Computed values

| Crystal | Symmetry | Theory | Calculated onset–gap separation (E_onset − E_gap) [eV] | Optical absorption edge at 10 μm⁻¹ (direct transitions only) [eV] | Absorption coefficient at 589 nm from direct transitions [per μm] | Limiting efficiency of a 0.5-micrometre-thick solar cell based on the direct absorption spectrum [%] |
|---|---|---|---|---|---|---|
| Cd3 Sb3 Tl2 | C2/m, #12 | r2SCAN+rVV10 shifted to the HSE06 gap | 0.25 | 1.10 | 62 | 8.4 |
| Cs1 Cu1 La2 Se4 | Cmcm, #63 | r2SCAN+rVV10 shifted to the HSE06 gap | 1.14 | 3.21 | 0.50 | 10.2 |